First-principles data

compound & space group & system & theory & r2SCAN+U BTE mode-averaged phonon linewidth normalized by frequency at 300 K with mass substitution on one element [%] & relative coherence contribution to the lattice thermal conductivity at 300 K (BTE, r2SCAN+U, mass of one element modified) [%] & 4ph share of the total scattering rate of heat-carrying phonons at 300 K (r2SCAN+U phonon BTE, mass substitution on one element) [%] & phonon MFP at 50% κ_L accumulation at 300 K from the r2SCAN+U BTE with the atomic mass of one element modified [nm] \\
\hline
Mg1 Ni1 O6 Pt2 & R3 & temperature: 300, mass of: Mg, mass: 58.7 & Boltzmann equation in r2SCAN+U, with Mg's mass set to 58.7 & 0.88 & 0.81 & 4.4 & 103.7 \\
Li2VO2Cl & C2/m & temperature: 300, mass of: Cl, mass: 19.0 & Boltzmann equation in r2SCAN+U, with Cl's mass set to 19 & 5.26 & 14.01 & 13.6 & 4.5 \\
B2 Co1 Cr1 O6 & R-3 & temperature: 300, mass of: Cr, mass: 69.7 & Boltzmann equation in r2SCAN+U, with Cr's mass set to 69.7 & 0.64 & 0.64 & 2.1 & 89.4 \\
3R-silver ferrite & - & temperature: 300, mass of: Ag, mass: 23.0 & Boltzmann equation in r2SCAN+U, with Ag's mass set to 23 & 1.71 & 0.92 & 12.0 & 65.0 \\
CuO & P42/mmc & temperature: 300, mass of: O, mass: 63.5 & Boltzmann equation in r2SCAN+U, with O's mass set to 63.5 & 0.78 & 0.79 & 9.0 & 58.5 \\
Nb2V4O9 & P-3c1 & temperature: 300, grain: 50, mass of: Nb, mass: 181.0 & Boltzmann equation in r2SCAN+U, with Nb's mass set to 181 & 1.78 & 4.94 & 6.3 & 91.1 \\
Ag4 Mn3 O8 & P41212 & temperature: 300, mass of: Ag, mass: 9.0 & Boltzmann equation in r2SCAN+U, with Ag's mass set to 9 & 3.84 & 30.11 & 12.3 & 34.2 \\
B2 Ge1 Ni1 O6 & R-3 & temperature: 300, mass of: Ge, mass: 118.7 & Boltzmann equation in r2SCAN+U, with Ge's mass set to 118.7 & 0.86 & 1.11 & 2.6 & 74.0 \\
manganese orthosilicate & Fd-3m & temperature: 300, mass of: Mn, mass: 27.0 & Boltzmann equation in r2SCAN+U, with Mn's mass set to 27 & 1.88 & 7.29 & 7.1 & 22.6 \\
Cu1 O2 Pt1 & Pmna & temperature: 300, mass of: Pt, mass: 106.4 & Boltzmann equation in r2SCAN+U, with Pt's mass set to 106.4 & 0.58 & 0.27 & 14.6 & 158.3 \\